First-principles data

ReC2 (#194)
functional: PW91
ΔH_f: 1.31 eV per atom

SnSrSe2 (#166)
functional: DFT-LDA
remark: doubtful: it includes the strain energy of another functional's geometry
ΔH_f: -1.19 eV per atom

VZrC2 (#123)
functional: r2SCAN meta-GGA
ΔH_f: -0.60 eV per atom

Al3B5As8 (#6)
functional: DFT (PBEsol)
remark: doubtful: it includes the strain energy of another functional's geometry
ΔH_f: 0.13 eV per atom

Pt3N (#182)
functional: AM05
ΔH_f: 0.69 eV per atom

ordered Sc0.5Ga0.5N (#164)
functional: MACE-MPA-0 (machine-learned potential)
ΔH_f: -0.96 eV per atom

NbPbSr2O6 (#225)
functional: rSCAN
remark: doubtful: it includes the strain energy of another functional's geometry
ΔH_f: -2.56 eV per atom

Fe4ZnMnO8 (#216)
functional: PBE+U
ΔH_f: -1.80 eV per atom

GaSc2N3 (#123)
functional: DFT (PBEsol)
ΔH_f: -1.37 eV per atom

AlInSc2O6 (#146), R3 ordering, 77% unlike pairs
functional: MACE-MPA-0+D3(BJ) (machine-learned potential)
ΔH_f: -3.10 eV per atom

K2N2O3S3 (#6)
functional: RPBE
remark: doubtful: it includes the strain energy of another functional's geometry
ΔH_f: -0.33 eV per atom

AlInS3 (#194)
functional: DFT (PBEsol)
ΔH_f: -0.76 eV per atom

Pt2Co3Fe (#156)
functional: r2SCAN meta-GGA
remark: doubtful: it includes the strain energy of another functional's geometry
ΔH_f: 0.01 eV per atom

ordered Hf0.5Zr0.5O2 (#65)
functional: optB88-vdW
remark: doubtful: it includes the strain energy of another functional's geometry
ΔH_f: -3.78 eV per atom

ordered Zr0.5Hf0.5Si (#59)
functional: DFT (PBE)
ΔH_f: -0.53 eV per atom

ordered Hf0.25Ti1.75N (#44)
functional: DFT (PBEsol)
ΔH_f: -1.46 eV per atom